r2SCAN+rVV10 run on BaTeSe [Imm2, No. 44] finished: imaginary dielectric function ε_2 (interband only) at 3 eV = 12, imaginary dielectric function ε_2 (interband only) at 5 eV = 6.8
r²SCAN run on TiTaN [P4/mmm, No. 123] finished: DOS at E_F = 0.33 per eV per atom
r²SCAN run on La6AgSn [I4/mmm, No. 139] finished: avg. Bader vol. (La) = 32.1 Å³, avg. Bader vol. (Ag) = 32.2 Å³, avg. Bader vol. (Sn) = 36.0 Å³
r²SCAN run on NASICON Na4Zr2Si3O12 finished: nearest-neighbour Si–O distance = 1.63 Å, nearest-neighbour Zr–O distance = 2.04 Å, nearest-neighbour Na–O distance = 2.44 Å
r2SCAN+U run on MgCr4O8 [R-3m, No. 166] finished: Cr 3d partial density of states at the Fermi level per eV per Cr atom = 0.26, O 2p partial density of states at the Fermi level per eV per O atom = 0.088
r²SCAN run on Hf2Zn2Sn [Cmmm, No. 65] finished: formation energy per atom = -0.29 eV atom⁻¹
r²SCAN run on LaY4Sc2 [P1, No. 1] finished: La 5d partial density of states at the Fermi level per eV per La atom = 0.84, La 4f partial density of states at the Fermi level per eV per La atom = 0.11, Y 4d partial density of states at the Fermi level per eV per Y atom = 0.93, Sc 3d partial density of states at the Fermi level per eV per Sc atom = 1.06
r²SCAN run on In2SnO5 [Pnma] finished: shear elastic modulus = 64.4 GPa, Young's modulus = 173 GPa, Poisson ratio (ν) = 0.34, density = 7.07 g/cm^3, bulk modulus = 176 GPa, universal anisotropy index (5G_V/G_R + K_V/K_R − 6) = 0.31
r²SCAN run on Ca3ScAl8 [R3m, No. 160] finished: wavelength of the dip in R(λ) = 720 nm, reflectance at the dip = 52 %
r²SCAN run on LiBaAgSiS4 [I-4, No. 82] finished: electron density-of-states effective mass = 0.48 m₀, effective density of states in the conduction band at room temperature = 8.5e+18 cm⁻³, gap to the next-higher conduction band = 1.34 eV, effective mass of a hole (m*_h) = 0.87 m₀, m*_DOS,h = 0.83 m₀, N_v at room temperature = 1.9e+19 cm⁻³
r²SCAN run on La2Pd6Ga [P-3m1, No. 164] finished: number of electrons in occupied 4s states per Ga atom = 1.2, occupied Ga 4s band center relative to the Fermi level = -7.12 eV, number of electrons in occupied 4p states per Ga atom = 2.0, occupied Ga 4p band center relative to the Fermi level = -3.57 eV
r²SCAN run on Ta5NbC6 [C2/m, No. 12] finished: electric field gradient V_zz at Nb = -0.17 ×10²¹ V/m², (V_xx − V_yy)/V_zz at the Nb site = 0.75, Nb quadrupolar coupling constant C_Q (absolute value) = 1.35 MHz, Nb NQR frequency ν_NQR (highest line) = 0.215 MHz